Computed values

compound; space group; case; functional; remark; surface energy σ [J/m2]
Ag3CdO4; Pm-3n; (211) surface; r²SCAN; -; 0.55
monoclinic CaYGaGeO6; Pm, monoclinic; (11-1)-oriented surface; r²SCAN; -; 1.52
orthorhombic hafnium titanium nitride Hf2TiN; Immm, orthorhombic; (001)-oriented surface; r²SCAN; -; 2.29
trigonal calcium bismuth oxide CaBi2O6; P-31m, trigonal; (2-1-12)-oriented surface; r²SCAN; -; 0.83
orthorhombic iridium platinum silicide IrPt3Si2; Pmmm, orthorhombic; (100)-oriented surface; r²SCAN; -; 2.03
hexagonal tungsten osmium nitride W2OsN; P63/mmc, hexagonal; (10-10)-oriented surface; r²SCAN; -; 2.97
tetragonal NaIn7As6Te2; P-4m2, tetragonal; (001)-oriented surface; r²SCAN; may be polar; 0.69
ZnAl4P2Se4; C222; (010) surface; r²SCAN; -; 0.51
Y2Zn6Th2O6S7; P-4m2; (001) surface; r²SCAN; -; 0.73
monoclinic sodium hexafluoroscandate (Na3ScF6); P21/c, monoclinic; (011)-oriented surface; r2SCAN+rVV10; -; 0.60
monoclinic TcGa31Sn8Sb16Te7I; Cm, monoclinic; (111)-oriented surface; r2SCAN+rVV10; -; 0.64
Ca2Lu3GaSi2O12; I41/acd; (001) surface; r²SCAN; -; 1.55